## ZrS3 on GeI2
HSE06 with r²SCAN's spin-orbit shift results
calculated band gap E<sub>g</sub> of GeI<sub>2</sub>: 2.665 eV
calculated band gap E<sub>g</sub> of ZrS<sub>3</sub>: 2.013 eV

## vertical MoS<sub>2</sub>/BiOI heterostructure of monolayers
HSE06 with r²SCAN's spin-orbit shift results
calculated band gap E<sub>g</sub> of BiOI: 2.015 eV
calculated band gap E<sub>g</sub> of MoS<sub>2</sub>: 2.074 eV

## vertical HfSeS/WTeSe heterostructure of monolayers
HSE06 with r²SCAN's spin-orbit shift results
calculated band gap E<sub>g</sub> of WTeSe: 1.493 eV
calculated band gap E<sub>g</sub> of HfSeS: 1.411 eV

## vertical PtSeTe/PdSe<sub>2</sub> heterostructure of monolayers
HSE06 with r²SCAN's spin-orbit shift results
calculated band gap E<sub>g</sub> of PdSe<sub>2</sub>: 2.252 eV
calculated band gap E<sub>g</sub> of PtSeTe: 1.131 eV

## PtSeS on Mo0.25W0.75Te2
HSE06 with r²SCAN's spin-orbit shift results
calculated band gap E<sub>g</sub> of Mo<sub>0.25</sub>W<sub>0.75</sub>Te<sub>2</sub>: 1.223 eV
calculated band gap E<sub>g</sub> of PtSeS: 2.111 eV

## vertical PtSSe/WSe<sub>2</sub> heterostructure of monolayers
HSE06 with r²SCAN's spin-orbit shift results
calculated band gap E<sub>g</sub> of WSe<sub>2</sub>: 1.720 eV
calculated band gap E<sub>g</sub> of PtSSe: 2.111 eV

## vertical WSeS/MoTeS heterostructure of monolayers
HSE06 with r²SCAN's spin-orbit shift results
calculated band gap E<sub>g</sub> of MoTeS: 1.490 eV
calculated band gap E<sub>g</sub> of WSeS: 1.904 eV

## vertical WSeS/PdS<sub>2</sub> heterostructure of monolayers
HSE06 with r²SCAN's spin-orbit shift results
calculated band gap E<sub>g</sub> of PdS<sub>2</sub>: 2.214 eV
calculated band gap E<sub>g</sub> of WSeS: 1.904 eV

## vertical InSe/WSeS heterostructure of monolayers
HSE06 with r²SCAN's spin-orbit shift results
calculated band gap E<sub>g</sub> of WSeS: 1.904 eV
calculated band gap E<sub>g</sub> of InSe: 2.388 eV

## GaS on SiH
HSE06 with r²SCAN's spin-orbit shift results
calculated band gap E<sub>g</sub> of SiH: 2.907 eV
calculated band gap E<sub>g</sub> of GaS: 3.297 eV

## vertical MoTeSe/MoSeTe heterostructure of monolayers
HSE06 with r²SCAN's spin-orbit shift results
calculated band gap E<sub>g</sub> of MoSeTe: 1.592 eV
calculated band gap E<sub>g</sub> of MoTeSe: 1.592 eV

## vertical PtSTe/PdS<sub>2</sub> heterostructure of monolayers
HSE06 with r²SCAN's spin-orbit shift results
calculated band gap E<sub>g</sub> of PdS<sub>2</sub>: 2.214 eV
calculated band gap E<sub>g</sub> of PtSTe: 1.230 eV

## vertical In2Se3-tet/GeI<sub>2</sub> heterostructure of monolayers
HSE06 with r²SCAN's spin-orbit shift results
calculated band gap E<sub>g</sub> of GeI<sub>2</sub>: 2.665 eV
calculated band gap E<sub>g</sub> of In<sub>2</sub>Se<sub>3</sub>-tet: 1.504 eV

## vertical SnS/MoSe<sub>2</sub> heterostructure of monolayers
HSE06 with r²SCAN's spin-orbit shift results
calculated band gap E<sub>g</sub> of MoSe<sub>2</sub>: 1.795 eV
calculated band gap E<sub>g</sub> of SnS: 2.126 eV

## WSeTe on PdSe2
HSE06 with r²SCAN's spin-orbit shift results
calculated band gap E<sub>g</sub> of PdSe<sub>2</sub>: 2.252 eV
calculated band gap E<sub>g</sub> of WSeTe: 1.493 eV

## WTeS on PdS2
HSE06 with r²SCAN's spin-orbit shift results
calculated band gap E<sub>g</sub> of PdS<sub>2</sub>: 2.214 eV
calculated band gap E<sub>g</sub> of WTeS: 1.649 eV

## vertical WSeS/In2Se3-oct heterostructure of monolayers
HSE06 with r²SCAN's spin-orbit shift results
calculated band gap E<sub>g</sub> of In<sub>2</sub>Se<sub>3</sub>-oct: 1.504 eV
calculated band gap E<sub>g</sub> of WSeS: 1.904 eV

## WSeTe on MoTe2
HSE06 with r²SCAN's spin-orbit shift results
calculated band gap E<sub>g</sub> of MoTe<sub>2</sub>: 1.367 eV
calculated band gap E<sub>g</sub> of WSeTe: 1.493 eV

## vertical ZrSeS/HfSSe heterostructure of monolayers
HSE06 with r²SCAN's spin-orbit shift results
calculated band gap E<sub>g</sub> of HfSSe: 1.411 eV
calculated band gap E<sub>g</sub> of ZrSeS: 1.376 eV

## vertical PdS<sub>2</sub>/MoSeTe heterostructure of monolayers
HSE06 with r²SCAN's spin-orbit shift results
calculated band gap E<sub>g</sub> of MoSeTe: 1.592 eV
calculated band gap E<sub>g</sub> of PdS<sub>2</sub>: 2.214 eV

## vertical GaTe/ZrSe<sub>3</sub> heterostructure of monolayers
HSE06 with r²SCAN's spin-orbit shift results
calculated band gap E<sub>g</sub> of ZrSe<sub>3</sub>: 1.222 eV
calculated band gap E<sub>g</sub> of GaTe: 2.105 eV

## vertical WSeS/ZrSeS heterostructure of monolayers
HSE06 with r²SCAN's spin-orbit shift results
calculated band gap E<sub>g</sub> of ZrSeS: 1.376 eV
calculated band gap E<sub>g</sub> of WSeS: 1.904 eV

## vertical ZrSe<sub>2</sub>/PtSeTe heterostructure of monolayers
HSE06 with r²SCAN's spin-orbit shift results
remark: unreliable, as it has next to no gap
calculated band gap E<sub>g</sub> of PtSeTe: 1.131 eV
calculated band gap E<sub>g</sub> of ZrSe<sub>2</sub>: 1.075 eV

## vertical HfSeS/GeSe heterostructure of monolayers
HSE06 with r²SCAN's spin-orbit shift results
calculated band gap E<sub>g</sub> of GeSe: 1.819 eV
calculated band gap E<sub>g</sub> of HfSeS: 1.411 eV

## ZrNCl on MoSi2N4
HSE06 with r²SCAN's spin-orbit shift results
calculated band gap E<sub>g</sub> of MoSi<sub>2</sub>N<sub>4</sub>: 2.396 eV
calculated band gap E<sub>g</sub> of ZrNCl: 2.881 eV

## vertical ZrSe<sub>2</sub>/Mo<sub>0.75</sub>W<sub>0.25</sub>Se<sub>2</sub> heterostructure of monolayers
HSE06 with r²SCAN's spin-orbit shift results
calculated band gap E<sub>g</sub> of Mo<sub>0.75</sub>W<sub>0.25</sub>Se<sub>2</sub>: 1.776 eV
calculated band gap E<sub>g</sub> of ZrSe<sub>2</sub>: 1.075 eV

## Mo0.5W0.5S2 on WTeS
HSE06 with r²SCAN's spin-orbit shift results
calculated band gap E<sub>g</sub> of WTeS: 1.649 eV
calculated band gap E<sub>g</sub> of Mo<sub>0.5</sub>W<sub>0.5</sub>S<sub>2</sub>: 2.051 eV

## vertical HfSeS/MoSi<sub>2</sub>N<sub>4</sub> heterostructure of monolayers
HSE06 with r²SCAN's spin-orbit shift results
calculated band gap E<sub>g</sub> of MoSi<sub>2</sub>N<sub>4</sub>: 2.396 eV
calculated band gap E<sub>g</sub> of HfSeS: 1.411 eV

## InSe on MoO3
HSE06 with r²SCAN's spin-orbit shift results
remark: unreliable, as it has next to no gap
calculated band gap E<sub>g</sub> of MoO<sub>3</sub>: 3.037 eV
calculated band gap E<sub>g</sub> of InSe: 2.388 eV

## vertical Mo<sub>0.5</sub>W<sub>0.5</sub>Se<sub>2</sub>/MoSSe heterostructure of monolayers
HSE06 with r²SCAN's spin-orbit shift results
calculated band gap E<sub>g</sub> of MoSSe: 1.938 eV
calculated band gap E<sub>g</sub> of Mo<sub>0.5</sub>W<sub>0.5</sub>Se<sub>2</sub>: 1.759 eV

## vertical MoS<sub>2</sub>/In2Se3-tet heterostructure of monolayers
HSE06 with r²SCAN's spin-orbit shift results
calculated band gap E<sub>g</sub> of In<sub>2</sub>Se<sub>3</sub>-tet: 1.504 eV
calculated band gap E<sub>g</sub> of MoS<sub>2</sub>: 2.074 eV

## vertical PdS<sub>2</sub>/MoTe<sub>2</sub> heterostructure of monolayers
HSE06 with r²SCAN's spin-orbit shift results
calculated band gap E<sub>g</sub> of MoTe<sub>2</sub>: 1.367 eV
calculated band gap E<sub>g</sub> of PdS<sub>2</sub>: 2.214 eV